First-principles data

compound	case	theory	remark	ω_harm (intensity-weighted mean) [cm^-1]	harmonic frequency with H replaced by D [cm^-1]
(101) surface of α-cristobalite SiO₂ with 4.9 Q³ silanols/nm²	band of the rock of CH3 bonded to N (mixed with the antisymmetric N-C stretch of CH3 bonded to N; the 3rd highest in wavenumber of 3 such; 6 modes per cell) at the reacting site after the step Mg-O-H* + Hf(NMe2)4 → Mg-O-Hf(NMe2)3* + HNMe2 (earlier: MgCp2 binds at O-H and loses Cp as CpH, then H2O replaces the grafted group's Cp with OH, releasing CpH), slab model with a cell area of 1.6 nm²	r2SCAN+rVV10	such values missed their lab check in r2SCAN+rVV10; the product may have lower forms	1075	831